{"formula": "Cd2Mg3", "sg": "No. 127", "xc": "r²SCAN", "volumetric mass density [g/cm^3]": 4.47, "ΔE vs. competing phases [meV/atom]": 66, "atomisation energy per atom [eV atom⁻¹]": 1.49, "N(EF) [per eV per atom]": 0.33}
{"formula": "TiPtCu", "sg": "I4mm", "xc": "r²SCAN", "volumetric mass density [g/cm^3]": 11.80, "ΔE vs. competing phases [meV/atom]": -18, "atomisation energy per atom [eV atom⁻¹]": 5.44, "N(EF) [per eV per atom]": 0.48}
{"formula": "KLi2NbS4", "sg": "No. 121", "xc": "r²SCAN", "volumetric mass density [g/cm^3]": 2.39, "ΔE vs. competing phases [meV/atom]": 21, "atomisation energy per atom [eV atom⁻¹]": 4.15}
{"formula": "I3RbY", "sg": "No. 182", "xc": "r²SCAN+rVV10", "volumetric mass density [g/cm^3]": 3.90, "ΔE vs. competing phases [meV/atom]": 87, "atomisation energy per atom [eV atom⁻¹]": 3.40, "N(EF) [per eV per atom]": 0.35}
{"formula": "AgLi2", "sg": "No. 191", "xc": "r²SCAN", "volumetric mass density [g/cm^3]": 4.18, "ΔE vs. competing phases [meV/atom]": 10, "atomisation energy per atom [eV atom⁻¹]": 2.14, "N(EF) [per eV per atom]": 0.32}
{"formula": "BiDyRh", "sg": "No. 216", "xc": "r²SCAN", "volumetric mass density [g/cm^3]": 10.87, "ΔE vs. competing phases [meV/atom]": -27, "N(EF) [per eV per atom]": 0.95}
{"formula": "ScSnZn", "sg": "No. 194", "xc": "r²SCAN", "volumetric mass density [g/cm^3]": 6.16, "ΔE vs. competing phases [meV/atom]": -19, "atomisation energy per atom [eV atom⁻¹]": 3.43, "N(EF) [per eV per atom]": 0.18}
{"formula": "K2S3Zr", "sg": "No. 15", "xc": "r²SCAN+rVV10", "volumetric mass density [g/cm^3]": 2.59, "ΔE vs. competing phases [meV/atom]": 24, "atomisation energy per atom [eV atom⁻¹]": 4.56}
{"formula": "AlBiO3", "sg": "No. 99", "xc": "r²SCAN", "volumetric mass density [g/cm^3]": 7.99, "atomisation energy per atom [eV atom⁻¹]": 5.14, "experiment": "AlBiO3 (perovskite, R3c): density = 8.201 g/cm³ (from unit-cell volume)"}
{"formula": "B2BiO6Y", "sg": "No. 155", "xc": "r²SCAN", "volumetric mass density [g/cm^3]": 5.51, "ΔE vs. competing phases [meV/atom]": 54, "atomisation energy per atom [eV atom⁻¹]": 6.21}
{"formula": "Sc4O4(OH)3F", "sg": "Pm", "xc": "r²SCAN", "volumetric mass density [g/cm^3]": 3.27, "ΔE vs. competing phases [meV/atom]": 22, "atomisation energy per atom [eV atom⁻¹]": 5.97}
{"formula": "Mo2NaS4", "sg": "No. 12", "xc": "r²SCAN", "volumetric mass density [g/cm^3]": 4.25, "ΔE vs. competing phases [meV/atom]": 7, "atomisation energy per atom [eV atom⁻¹]": 4.47, "N(EF) [per eV per atom]": 0.16}
{"formula": "(NH4)2NaAlF6", "sg": "Fm-3m", "xc": "r²SCAN", "volumetric mass density [g/cm^3]": 2.27, "ΔE vs. competing phases [meV/atom]": -4, "atomisation energy per atom [eV atom⁻¹]": 3.97}
{"formula": "Ba2BiCa2Tl", "sg": "No. 99", "xc": "r²SCAN", "volumetric mass density [g/cm^3]": 5.33, "ΔE vs. competing phases [meV/atom]": 6, "atomisation energy per atom [eV atom⁻¹]": 2.83, "N(EF) [per eV per atom]": 0.15}
{"formula": "KLaSn", "sg": "No. 129", "xc": "r²SCAN", "volumetric mass density [g/cm^3]": 3.63, "atomisation energy per atom [eV atom⁻¹]": 3.14}
{"formula": "tricalcium tungstate (Ca3WO6)", "sg": "No. 146", "xc": "r²SCAN", "volumetric mass density [g/cm^3]": 4.99, "atomisation energy per atom [eV atom⁻¹]": 6.16}